When SnCa₃Sr₃S₈ (R-3m) is calculated with PET-OMAD-S (machine-learned potential) (remark: without LO-TO splitting), the highest Γ-point phonon frequency is 264 1/cm.

We ran WC on MgHfPtZn (F-43m) (at 15 GPa) (remark: without LO-TO splitting) and found that its highest Γ-point phonon frequency is 332 1/cm.